Computed values

compound & symmetry & case & method & result \\
\hline
HfSeTe & P2$_{1}$/m & atomically thin sheet, 1-layer slab & LDA & WF 5.10 eV \\
(0001) CmCl$_{3}$ surface & P6$_{3}$/m & 10.3 Å thin film & optPBE-vdW & magnetic moment per atom 1.75 μ_B/atom \\
SrMoO4 & P21/c & (001) surface, 10.5 Å film & HISS & theoretical bandgap energy 6.39 eV \\
W$_{3}$Ta$_{2}$S$_{8}$Se$_{2}$ & P1 & vanadium-for-Ta substitution (site 2 of 2), on 1 of 4 sublattice sites & rVV10 & energy of substitution 0.60 eV \\